DFT results

formula  symmetry  case  theory  remark  result
low-density non-crystalline InGaZnO<sub>4</sub> (mass density 5.24 g/cm³)  -  O atom (bonded to 1 In, 1 Ga and 1 Zn; 3.03 Å from the defect) at interstitial H (charge -1; as H on metal; nearest metals Zn at 1.8 Å, In at 1.9 Å, In at 2.8 Å, Ga at 2.8 Å and In at 3.1 Å)  HSE06 on r²SCAN geometries  such values missed their lab check; a learned potential made the glass; usually not the lowest form at this charge  C_Q (e²qQ/h) of ¹⁷O 4.47 MHz
gas-phase reaction [Au(triaz)]2 → 2 Au(triaz)  -  triaz: 1,3-diisopropyltriazenido  a collision-limit estimate on r²SCAN-D4//PBE0-D3(BJ)  not checked against measurements  log10 of an upper bound on the high-pressure rate constant in s⁻¹ at 200 °C -26.0; log10 of an upper bound on the high-pressure rate constant in s⁻¹ at 300 °C -17.7; log10 of an upper bound on the high-pressure rate constant in s⁻¹ at 400 °C -11.9
gas-phase ion-pair formation e⁻ + Zr(NH2)(NMe2) → Zr(NH2)⁺ + NMe2⁻ + e⁻  -  -  CCSD(T)//ωB97X-D3(BJ)  not checked against measurements; a ground state's spin is unsure  thermochemical threshold at 0 K 9.52 eV
H at the Σ3 (111)[1-10] symmetric tilt grain boundary in bcc W  -  one solute atom per 0.70 nm²  DFT-PBEsol  the same calculation in r2SCAN missed its lab check  solute trapping energy at the most stable trap site relative to an interstitial site in bulk W, negative if trapped -1.21 eV
anatase TiO<sub>2</sub> co-doped with 2 Ga substituting for Ti and 2 interstitial H per 8 formula units  -  minimum-energy configuration among those examined, at zero applied stress  DFT-PBEsol  the same calculation in r2SCAN+rVV10 missed its lab check; these methods wrongly put other TiO2 phases below rutile  relative phase energy E − E(rutile) 2.4 meV per formula unit
beta-Si<sub>3</sub>N<sub>4</sub>  P6<sub>3</sub>/m, No. 176  point defect C<sub>N</sub>, neutral defect with 1 unpaired electron, 2c nitrogen position on the 3-fold axis, direction-averaged  r²SCAN + T-matrix and Boltzmann transport  this method missed its lab check; leaves out scattering by the defect's spin or reorientation; this method makes the pure crystal's conductivity far too high; a defect's relative effect may be much too large  critical defect concentration for a 10% drop in κ<sub>L</sub> at 300 K 7.7e+19 per cm³
gas-phase dissociative electron attachment e⁻ + In(OMe)2 → In(OMe) + OCH3⁻  -  -  ωB97M-V//ωB97X-D3(BJ)  not checked against measurements  thermochemical threshold at 0 K -0.40 eV
amorphous Ga-Zn-O with Ga:Zn = 1:1  -  O atom (neighbours Ga at 1.88 Å (which has 3 O), Ga at 1.92 Å (5 O), Zn at 1.99 Å (4 O); 1.79 Å from the defect) at an O vacancy holding one H (charge -1; as H on metal; the missing O was bonded to 2 Ga and 2 Zn; nearest metals Ga at 1.3 Å, Zn at 1.8 Å, Zn at 2.1 Å, Zn at 3.2 Å and Zn at 3.4 Å)  DFT-r2SCAN  not checked against measurements; a learned potential made the glass; metals trap two of the electrons, and in HSE06 such forms are almost never as stable as charge +1; without the cell's charged background, about 0.2 eV higher per unit of positive charge; with the core hole its sign may differ  initial-state O 1s core-level shift (CLS) from the mean O binding energy in the defect-free film -0.97 eV; initial-state ΔBE(O 1s) vs. the same atom without the defect -0.85 eV
4H-SiC  P63mc  vacancy of C next to a vacancy of C, in its lowest form at each charge  DFT-HSE06  not checked against measurements  defect level E(+2/+1) − E<sub>v</sub>, hydrostatic strain with ΔV/V₀ = -1.5% 1.333 eV; defect level E(+2/+1) − E<sub>v</sub>, hydrostatic strain with ΔV/V₀ = +1.5% 1.371 eV; ε(+2/+1) − E<sub>VBM</sub> at -2% biaxial (001) strain 1.297 eV; ε(+2/+1) − E<sub>VBM</sub> at +2% biaxial (001) strain 1.278 eV; thermodynamic transition level (+2/+1) relative to the valence band maximum, uniaxial stress along [100] giving -1% strain, energetically preferred orientation 1.244 eV; thermodynamic transition level (+2/+1) relative to the valence band maximum, uniaxial stress along [100] giving +1% strain, energetically preferred orientation 1.247 eV
Mo(110)-(2×1) with 0.5 ML of O in threefold hollow sites  -  Ta atom (in C8H24N4Ta; bonded to 4 N, and to 2 O of the surface) of reacted Ta(NMe2)5 (split into C8H24N4Ta (on Mo and O) and C2H6N (on Mo)), coverage = 0.89/nm2  PBEsol ΔSCF on r²SCAN+rVV10 geometries  its lab check passed, but had no case like this; its calibration, in a metal, may not carry over; other products may be lower; less sure for a transition metal in a compound  Ta 4f7/2 BE (vs. E<sub>F</sub>, one-point calibration to experiment) 24.80 eV
cation-codoped polar orthorhombic HfO<sub>2</sub> containing Y (6.25% of cation sites) and Nb (6.25% of cation sites)  -  (001)-oriented film at +2% biaxial strain, single Hf<sub>28</sub>Y<sub>2</sub>Nb<sub>2</sub>O<sub>64</sub> special quasirandom structure  r²SCAN+rVV10  -  mass density ρ 9.665 g/cm3; effective frequency of the polar phonons 280 cm^-1
Ge cluster model Ge(GeH<sub>3</sub>)F<sub>2</sub>-GeH<sub>3</sub> undergoing Ge-Ge oxidation by HO<sub>2</sub>⁻ in water  -  3 additional explicit water molecules, 1 M etchant, stepwise oxidation  ωB97M-V/SMD//B3LYP-D4  this method missed its lab check  reactant complex (RC) electronic energy relative to infinitely separated reactants -39.7 kJ/mol; E<sub>el</sub>(adduct intermediate) − E<sub>el</sub>(separated reactants) -93.2 kJ/mol; electronic energy change from the isolated reactants to the product complex -490.5 kJ/mol
amorphous In-Ga-Zn oxide (In:Ga:Zn = 4:1:1)  -  O atom (bonded to 2 Ga and 1 Zn; 2.39 Å from the defect) at interstitial H (charge -1; as a hydroxyl; nearest metals Zn at 2.5 Å, In at 2.8 Å, In at 2.8 Å, Ga at 3.0 Å and Ga at 3.1 Å)  HSE06 on r²SCAN geometries  such values missed their lab check; a learned potential made the glass; it may ionize in a larger cell; metals trap two of the electrons, and in HSE06 such forms are almost never as stable as charge +1; the sign means little, as η is near 1  C_Q (e²qQ/h) of ¹⁷O 5.05 MHz
the reaction CCHCCHCO* → CHCCHC* + CO* on Ir(111)  -  -  harmonic transition-state theory on rev-vdW-DF2  this method missed its lab check on barriers  log10 of the rate constant of the forward reaction in s⁻¹ at 200 °C 6.3; log10 of the rate constant of the forward reaction in s⁻¹ at 300 °C 7.6; log10 of the rate constant of the forward reaction in s⁻¹ at 400 °C 8.5; log10 of the reverse rate coefficient in s⁻¹ per surface site at 300 °C, for unit coverages of the reacting species 0.7
the gas-phase dissociative ionization e⁻ + Ge(SH)4 → Ge(SH)3⁺ + SH + 2 e⁻  -  -  CCSD(T)//ωB97X-D3(BJ)  not checked against measurements  thermochemical threshold at 0 K 10.10 eV
conversion of SiF* to F* + Si* on a PtSi(011) slab with Si termination (bulk axes b < a < c)  -  -  RPBE//rev-vdW-DF2  not checked against measurements  Δ<sub>r</sub>E for separately adsorbed species -0.38 eV